Crystal & Space group & Functional & Polycrystalline shear modulus in the Voigt-Reuss-Hill approximation [GPa] & VRH Young's modulus [GPa] & Elastic stiffness constant C$_{11}$ [GPa] & Elastic stiffness constant C$_{12}$ [GPa] & Elastic stiffness constant C$_{13}$ [GPa] & Elastic stiffness constant C$_{33}$ [GPa] \\
\hline
ZrTiPt$_2$Si$_2$ & P-4m2 & SevenNet-l3i5 (machine-learned potential) & 36.86 & 102.2 & 205.0 & 121.0 & 128.8 & 183.7 \\